- monoclinic ZrO2(-111) hydroxylated to 4.5 bridged OH groups/nm², surface Zr atom (bonded to 6 O; 1.9 Å below the adsorbate-free surface's top heavy atom) beside the adsorbed product of the step O-H* + (O)2Zr(NMe2)2* → (O)3Zr(NMe2)* + HNMe2 (earlier: Zr(NMe2)4 binds at O-H and loses NMe2 as HNMe2, then the grafted group loses NMe2 as HNMe2 to another O-H), coverage 0.75 × 10¹⁴ cm⁻²: r2SCAN on r2SCAN+rVV10 geometries (remark: the product may have lower forms) ground-state QTAIM charge of Zr 2.61 e, Zr Bader charge (core-hole state, incl. hole charge) 2.65 e